## Al3Mg5 (space group Amm2), Zn_Al defect (site 2 of 3), 1 of 24 replaced
GGA-PBE results
density of states N(E) averaged over approximately EF ± 0.4 eV: 0.427 states/eV per atom

## MoWTa (space group I4mm), Nb_W defect, 20% Nb substitution
GGA-PBE results
density of states N(E) averaged over approximately EF ± 0.4 eV: 0.494 states/eV per atom

## VB2 (space group Cmmm)
r²SCAN results
density of states N(E) averaged over approximately EF ± 0.4 eV: 0.358 states/eV per atom

## TaWN2 (space group P3m1), neutral W-on-Ta antisite, under -1.2% of biaxial strain in the (0001) plane, 36-atom cell
GGA-PBEsol results
density of states N(E) averaged over approximately EF ± 0.4 eV: 0.397 states/eV per atom

## Ni6Pd3Fe2Mn (space group Pm)
r²SCAN results
density of states N(E) averaged over approximately EF ± 0.4 eV: 0.530 states/eV per atom
spin polarisation near the Fermi level: -46.46 %
largest single-site spin moment (m_max): 3.786 μ_B

## In6Te7Se (space group R3m), large pair separation
r2SCAN+rVV10 results
remark: doubtful
density of states N(E) averaged over approximately EF ± 0.4 eV: 0.219 states/eV per atom

## Sn2Si4C5Ge (space group P3m1), Bi_Si defect (site 4 of 4), 25% Bi substitution
LAK results
density of states N(E) averaged over approximately EF ± 0.4 eV: 0.056 states/eV per atom

## Pd2Pt2GeSi3 (space group Pm), Ga_Ge defect, 1 of 4 replaced
r²SCAN results
density of states N(E) averaged over approximately EF ± 0.4 eV: 0.239 states/eV per atom

## Pt2Rh (space group P-3m1), V_Pt[0] defect, +1.5% biaxial strain in the (0001) plane (cubic {111}), 27-atom supercell
WC results
density of states N(E) averaged over approximately EF ± 0.4 eV: 1.615 states/eV per atom

## NbTa2N3 (space group P-62c), vanadium incorporated on the tantalum sublattice (6-fold site), 8.33% V substitution
DFT-LDA results
density of states N(E) averaged over approximately EF ± 0.4 eV: 0.135 states/eV per atom

## Fe3Co4Ni (space group Amm2)
GGA-PBEsol results
density of states N(E) averaged over approximately EF ± 0.4 eV: 1.202 states/eV per atom
spin polarisation near the Fermi level: -34.86 %
largest single-site spin moment (m_max): 2.442 μ_B
Fe3Co5–Fe3Ni5 mixing energy (Amm2 endmembers as reference): -5.350 meV/atom

## MoSiC2 (space group P6_3mc)
GGA-PBE results
remark: doubtful: the average over energy may be far from the value at the Fermi level itself, and can even change the other way
density of states N(E) averaged over approximately EF ± 0.4 eV: 0.510 states/eV per atom

## TaBiSe4, 2D slab
r²SCAN results
density of states N(E) averaged over approximately EF ± 0.4 eV: 0.226 states/eV per atom

## NbTaHfSr3O9 (space group Amm2)
GGA-PBEsol results
density of states N(E) averaged over approximately EF ± 0.4 eV: 0.183 states/eV per atom

## NiRuSi2 (space group P4/mmm), Ir_Ru defect, 1 of 8 replaced
GGA-PBEsol results
density of states N(E) averaged over approximately EF ± 0.4 eV: 0.375 states/eV per atom

## V5S4 (space group I4/m), N_S defect, 1 of 12 replaced
r2SCAN+rVV10 results
density of states N(E) averaged over approximately EF ± 0.4 eV: 0.598 states/eV per atom